Crystal  Symmetry  Case  Functional  Remark  Result  experimental value
HfCoP  P-6m2  -  DFT (PBEsol)  -  theoretical density 10.65 g cm⁻³; avg. NN distance rNN 2.366 Å; cell parameter a 3.754 Å; unit-cell edge length c 3.430 Å; ⟨d⟩ from the Co site to its 3 NNs 2.167 Å  -
Fr5CuO2Po  No. 123  uniaxial strain ∥ [110]: +1.5%, transverse dimensions constant  r2SCAN meta-GGA  without LO-TO splitting  top zone-centre optical mode 599 cm-1  -
C16 NiZr2  -  -  MS-PBEl  -  theoretical E_gap 0.00 eV  band gap = 0 eV (a metal, no gap)
palladium diarsenide (PdAs2)  No. 58  -  r2SCAN meta-GGA  -  electron-phonon mass enhancement parameter λ 0.202; electronic mean free path at T = 300 K 17.98 nm  -